Compound, Space group, Case, Functional, Remark, Result
"polar orthorhombic (Pca21) Hf0.5Zr0.5O2 with La on 6.25% of the cation sites, Ti on 3.12% of the cation sites and compensating vacancies on 1.56% of the O sites", -, "stress-free, one quasi-random Zr15Hf14La2TiO63 cell, uniform polarization reversal with oxygen crossing the cation planes, through Pbcm", HSE06 on r2SCAN+rVV10 geometries, -, calculated band-gap energy (at the transition state) 4.65 eV
the gas-phase reaction B(NMe2)2(OiPr) → B(NMe2)2 + OiPr, -, -, a collision-limit estimate on ωB97M-V//PBE0-D3(BJ), not checked against measurements, common logarithm of an upper bound on the high-pressure-limit rate constant in s⁻¹ at 200 °C -39.3; common logarithm of an upper bound on the high-pressure-limit rate constant in s⁻¹ at 300 °C -28.9; common logarithm of an upper bound on the high-pressure-limit rate constant in s⁻¹ at 400 °C -21.5
α-cristobalite SiO2(101) with a surface fluorine density of 4.9 nm⁻², -, "etch step (*O)SiF3 + COF2(g) → *OCOF + SiF4(g) (COF2 breaking the last Si-O back bond; once the site has reacted with 2 HF), cell area 1.63 nm²", HSE06-D3(BJ)//r2SCAN+rVV10 with a ωB97M-V cluster correction, r2SCAN+rVV10 missed its lab check on barriers, intrinsic activation barrier (referenced to the adsorbed reactants) 2.19 eV; transition-state energy relative to the separated reactants 1.82 eV; ΔE‡_rev (adsorbed products → TS) 2.11 eV
dissociation of adsorbed CH2CH2OH into adsorbed CHCH2OH and H on Co(0001), -, -, rev-vdW-DF2, this method missed its lab check, energy barrier for the surface reaction from the adsorbed initial state 0.41 eV
clean CoSi2(111) surface with Si–Co–Si trilayer termination, -, "Cl atom (bonded to Si and Co of the surface; one of 2 alike) of reacted SOCl2 (split into OS (on Co and Si) and 2 × Cl (on Co and Si)), adsorbed at an areal density of 0.91/nm²", PBEsol ΔSCF on r2SCAN+rVV10 geometries, not checked against measurements; other products may be lower, Cl 2p3/2 CLS vs. S-bonded Cl in gas-phase SOCl2 (WF of the adsorbate-free surface added) -2.41 eV
"Ge(111), with one Cl on each top Ge atom", -, "etch step H(g) → H (on its neighbour Ge), with none of the surface's bonds parted (the first reaction of H• near the Ge-Ge back bond of (*Ge)3GeCl), 1.25 nm² cell", r2SCAN+rVV10, not checked against measurements, "adsorption energy of the reactant in the initial state, negative when bound -0.06 eV; reaction energy referenced to the separated reactants -0.41 eV"
"hydroxylated monoclinic HfO2(-111) surface (2.3 terminal OH/nm², 2.3 bridging OH/nm²)", -, "Hf atom (in C4H12HfN2; bonded to 2 N, and to 4 O of the surface) of the adsorbed product of the step O-H* + O-Hf(NMe2)3* → (O)2Hf(NMe2)2* + HNMe2 (earlier: Hf(NMe2)4 binds at O-H and loses NMe2 as HNMe2), adsorbed at an areal density of 0.76/nm²", HSE06 ΔSCF on r2SCAN+rVV10 geometries, "its lab check passed, but had no case like this; the product may have lower forms; less sure for a transition metal in a compound", E_B(Hf 4f7/2) − E_B(substrate Hf 4f7/2) -1.00 eV
(11-20)-oriented 180° domain wall in AlN with the wurtzite structure, -, "armchair inversion domain boundary, -3% biaxial strain perpendicular to the c axis", r2SCAN+rVV10, not checked against measurements; small changes of the gap are unreliable, "calculated band-gap energy (of a single domain, on the supercell's k-mesh) 5.31 eV; calculated band-gap energy (with the walls, on the supercell's k-mesh) 5.34 eV; VBM shift relative to a single domain -0.04 eV; conduction band edge energy referenced to the single-domain conduction band edge -0.01 eV"
alpha-TeO2, P41212, "S on O's site, with the pure elements as reservoirs", rev-vdW-DF2 with HSE06 band edges, not checked against measurements, formation energy ΔE_f with the Fermi level at the center of the bandgap 2.60 eV; most stable charge state with the Fermi level at midgap 0.00 e
amorphous InZnO_x (In/Zn = 2/1), -, "O atom (bonded to 4 In at 2.09 to 2.31 Å), quenched structure 1, no defects", r2SCAN with semicore states, "such values missed their lab check; a learned potential made the glass; the sign means little, as η is near 1", ¹⁷O quadrupole coupling C_Q (eQV_zz/h) 2.86 MHz
amorphous TiO2, -, "one Ne atom, at one cell's bottleneck, in a ring of 5 Ti and 5 O atoms, centred 1.64 Å from the nearest atom of the undisturbed glass, closest contact Ne to O 2.23 Å", PBE0-D3(BJ) on r2SCAN+rVV10 geometries, not checked against measurements; a learned potential made the glass, "permeation barrier (highest point on the lowest-barrier path through the glass, relative to the free gas) 1.73 eV; bottleneck energy of the easiest diffusion path through the glass, relative to the most stable site 1.65 eV"
wurtzite zinc(II) oxide, "P63mc, #186", "gallium-vacancy pair (Ga(Zn)–V(Zn)), charge +1, spin 1, about Cs symmetry, nucleus: Zn with 4 O at 1.94 to 2.00 Å, 2.0 Å from the atom with the most spin, mean of 2 alike, the lower in isotropic coupling's size of 2 such", PBEsol on HSE06 geometries, the isotropic part lacks core polarization, ⁶⁷Zn isotropic hyperfine interaction A_iso -7.86 MHz; ⁶⁷Zn anisotropic hyperfine constant b (A∥ = a + 2b) -1.00 MHz
"loss of one H atom from adsorbed CH3CH(CH3)NC(CH3)N to the Al/Ni-terminated NiAl(110) surface, leaving CH3C(CH3)NC(CH3)N* and H*", -, -, RPBE//rev-vdW-DF2, -, energy barrier for the surface reaction from the adsorbed initial state 1.31 eV
addition MoO2F2(g) + HI(g) → MoO(OH)F2I(g), -, -, ωB97X-D3(BJ), -, charge on the molybdenum centre in the product by Hirshfeld partitioning 0.97 e
InGaZnO4 quenched into the amorphous state at 3 K ps⁻¹, -, "In atom (bonded to 5 O; to 6 O without the defect; 3.67 Å from the defect) at an O vacancy holding one H (charge -1; as H on metal; the missing O was bonded to 1 Ga and 2 Zn; nearest metals Ga at 1.8 Å, Zn at 2.0 Å, Zn at 2.7 Å, Ga at 3.0 Å and Ga at 3.3 Å)", DFT (r2SCAN), "such values missed their lab check, which had only other elements; a learned potential made the glass; metals trap two of the electrons, and in HSE06 such forms are almost never as stable as charge +1; includes a lasting rearrangement of the glass", ¹¹⁵In quadrupole coupling C_Q (eQV_zz/h) -239 MHz; electric field gradient asymmetry parameter 0.33
the gas-phase reaction Hf(NEtMe)(OMe)3 → Hf(NHMe)(OMe)3 + C2H4, -, -, CCSD(T)//PBE0-D3(BJ), not checked against measurements, "reaction enthalpy change, ΔH_rxn (298 K) 81.7 kJ mol⁻¹"
benzene adsorbed on bare monoclinic ZrO2(-111), -, associative (non-dissociative) adsorption at 0.75 nm⁻², r2SCAN+rVV10, -, sum of the net atomic Bader charges over the adsorbate 0.05 e; E_vac(after adsorption) − E_vac(before adsorption) -0.43 eV
"Ta(NMe2)5 adsorbed on fluorinated α-Al2O3(0001), with 15.3 bridging F per nm²", -, associative (non-dissociative) adsorption at 0.73 nm⁻², r2SCAN+rVV10, -, slab deformation energy 0.00 eV; ΔE_def of the adsorbate 0.02 eV; adsorbate-surface interaction energy relative to the deformed fragments -0.64 eV; nonlocal dispersion contribution to the adsorption energy -0.56 eV
"monoclinic HfO2 (P21/c) with 6.25% of its metal sites occupied by Si and 3.12% of its O sites empty, the vacancies being uncompensated", -, "σ = 0, single SQS configuration, Hf30Si2O62", r2SCAN+rVV10, not checked against measurements, "Hill average of the bulk modulus, K_H 209 GPa; shear modulus (Voigt–Reuss–Hill average) 94 GPa"
amorphous HfO2 between TiN(001) electrodes with 5.2 more O per nm², -, added O atom (bonded to 5 Ti at 2.07 to 2.26 Å; in the electrode's outer plane) at O on N's site (in the electrode's outer plane) in a stack, PBEsol ΔSCF on r2SCAN geometries, "atoms' shifts narrowly missed their lab check; one small model of the interface; the stack has a lower, rebuilt form; the shift's zero is unsure by a few tenths of an eV", ΔE_B(O 1s) relative to the mean E_B 3 to 5.5 Å from the metal in amorphous HfO2 without the defect 0.53 eV; initial-state O 1s binding-energy shift with respect to the mean peak position 3–5.5 Å from the metal in amorphous HfO2 without the defect 1.43 eV; final-state contribution to the O 1s core-level shift relative to the average line 3 to 5.5 Å from the metal in defect-free amorphous HfO2 -0.90 eV
S_Sn in free-standing puckered monolayer SnS, -, -, rev-vdW-DF2, the same atoms are lower as another defect; one charge is never the lowest in HSE06 (negative U); an unsure charge correction; such values missed their lab check, ε(-/2-) − E_v 0.70 eV; E_c − ε(-/2-) 0.81 eV; charge-state transition energy E(-1/-2) on the absolute vacuum scale -4.09 eV
reaction Ru(chd)(CO)3* → Ru(CO)3* + chd* on Ru(0001) precovered with 5.0 O per nm², -, "1.59 nm² cell, chd: 1,3-cyclohexadiene", harmonic transition-state theory on rev-vdW-DF2, "this method missed its lab check on clean surfaces' barriers; the path may rise further; only an estimate, as no saddle converged; may be too fast, as any rise to the separated fragments isn't counted", base-10 logarithm of the forward reaction rate constant in s⁻¹ at 200 °C -15.6; base-10 logarithm of the forward reaction rate constant in s⁻¹ at 300 °C -10.3; base-10 logarithm of the forward reaction rate constant in s⁻¹ at 400 °C -6.5
homogeneous gas-phase protolytic reaction between TiBr4 and N2H4 producing Ti(NH2NH)Br3 and HBr, -, -, r2SCAN-D4 on a saddle from the learned potential OrbMol-v2, not checked against measurements; DFT didn't confirm this saddle, "TS electronic energy relative to the isolated reactants (singlet surface, step 1 of 2) -14.6 kJ mol⁻¹"
ordered Hf0.5Zr0.5O2, "Pc, #7", "carbon-for-oxygen substitution (C(O)), polar orthorhombic phase, Hf and Zr in alternate (001) planes, charge -1, spin 1/2, on the O site with 2 Hf and 2 Zr at a mean 2.19 Å, about C1 symmetry, nucleus: Hf with 6 O at 2.08 to 2.31 Å and 1 C at 2.23 Å, 2.23 Å from the atom with the most spin", DD-PBE0 on HSE06 geometries, this charge is never the stable one, spin-up minus spin-down electron count in the atom's Voronoi cell 0.041 electrons
"vacancy-compensated Gd-doped Pca2₁ Hf0.5Zr0.5O2, Gd on 6.25% of cation sites and vacancies on 1.56% of O sites", -, "(111)-oriented film at +3% biaxial strain, single Hf15Zr15Gd2O63 special quasirandom structure", DFT (PBEsol), not checked against measurements, "tr(ε^S)/3 (static, relative) 32.4; static dielectric constant normal to the film at fixed strain 30.9; mean optical dielectric constant 5.23; static k value along the long a-axis at fixed strain 23.1; constant-strain static dielectric constant, b-axis component 33.2; ε_c at fixed strain (static, polar axis) 40.7"
Y3Ni4B4C3, "I4/mmm, #139", DFT-r2SCAN optimised crystal structure, HSE06 + Boltzmann transport with a constant mean free path, the same calculation in r2SCAN missed its lab check, "ordinary Hall effect (OHE) coefficient in a weak a-axis magnetic field at 295 K (negative for electrons) -5.42 ×10⁻¹⁰ m³/C; low-field ordinary Hall coefficient R_H at 295 K for B ∥ c -5.53 ×10⁻¹⁰ m³/C; 295 K ordinary Hall coeff. (low field, avg. over directions, − for electrons, + for holes) -5.46 ×10⁻¹⁰ m³/C"
gas-phase reaction MoO2Br2 + SiH(OSiH3)3 → MoH(O)2Br + SiBr(OSiH3)3, -, second reactant: a molecular model of a hydride; surface modeled: silica, transition-state theory with Eckart tunneling on ωB97M-V//ωB97X-D3(BJ), not checked against measurements, log₁₀[k_∞(100 °C)/(cm³ molec⁻¹ s⁻¹)] -30.4; log₁₀[k_∞(200 °C)/(cm³ molec⁻¹ s⁻¹)] -27.4; log₁₀[k_∞(300 °C)/(cm³ molec⁻¹ s⁻¹)] -25.4; log₁₀[k_∞(400 °C)/(cm³ molec⁻¹ s⁻¹)] -24.0
gas-phase dissociative electron attachment e⁻ + SiEt(OMe) → SiEt⁻ + OCH3, -, -, PBE0-D3(BJ)//ωB97X-D3(BJ), not checked against measurements, 0 K thermochemical threshold energy 3.48 eV
hydrogen-terminated Si(110) surface, -, "reaction SiH3CH3(g) + H* → SiH2CH3* + H2(g) (exchange with a surface group; the molecule's Si atom gives one of its own H atoms to the leaving group, and takes the surface's) at a surface Si atom, cell area 1.25 nm²", transition-state theory on RPBE//r2SCAN+rVV10, not checked against measurements; a lower path may exist, log10 of the reaction rate per free site (s⁻¹) from the gas phase at 1 Torr and 400 °C -15.1; log10 of the reaction rate per free site (s⁻¹) from the gas phase at 1 Torr and 600 °C -10.6; log10 of the reaction rate per free site (s⁻¹) from the gas phase at 1 Torr and 800 °C -7.7; log10 of the reaction rate per free site (s⁻¹) from the gas phase at 1 Torr and 1000 °C -5.7
Cu(111) with no preadsorbed species, -, "gain peak (mostly the N-C stretch of C bonded to two C and N) in the infrared difference spectrum (after less before, reacting groups only, field normal to the surface, 20 cm-1 line width) of the step aniline → NHPh* + H* (aniline dissociates at a bond to H), 0.9 nm² surface cell", r2SCAN+rVV10, such values missed their lab check in r2SCAN+rVV10; the product may have lower forms, harmonic wavenumber 1237 1/cm
"O-site vacancy near the SiO2 (nitrided)/SiC (4H, polar faces) interface", -, "in amorphous SiO2, 5.4 Å from interface 2 (nitrided SiO2 on C-face 4H-SiC(000-1)), site bonded to 2 Si", DFT (r2SCAN), one site in one model; shallow levels aren't counted; a lower state of another sort isn't counted, "most stable defect charge state at the valence-band edge of 4H-SiC 2 e; q(E_F = E_C), 4H-SiC 0.00 e"
ordered PbZr0.5Ti0.5O3, "R3m, #160", "yttrium-for-lead substitution (Y(Pb)), at the 3a Wyckoff position, CN = 9 (O), d_avg = 2.77 Å, Δμ_i = 0 for all exchanged species, referenced to the pure elements", hybrid DFT (HSE06), a hybrid suits this metal reservoir poorly; not checked against measurements, "formation energy ΔE_f with the Fermi level at the center of the bandgap -5.68 eV; most stable charge state with the Fermi level at midgap 1 e; formation energy (charge +1, Fermi level at VBM) -7.64 eV"